DFT results

With revPBE, we obtain for Cr6ZnGeC2 (space group P4/mmm) an electronic DOS in a window of about ±0.2 eV centered on the Fermi energy of 0.978 states/eV per atom.

With DFT-PBE, we obtain for cubic LaH3 (-0.5% uniaxial strain parallel to [110]) (remark: without LO-TO splitting) a highest phonon wavenumber at q = 0 (without LO–TO splitting) of 940 cm^-1.

Calculations on ordered Sc0.25In0.75N (space group P3m1) (under biaxial strain of -0.8% in the (0001) plane) with DFT-PBEsol yield an out-of-plane strain normal to (0001) of 0.785 %.

With GFN1-xTB (tight binding), we obtain for GeSi2 (space group Cm) (under biaxial strain of +1.5% in the (001) plane) a volume of 23.1 Å³/atom.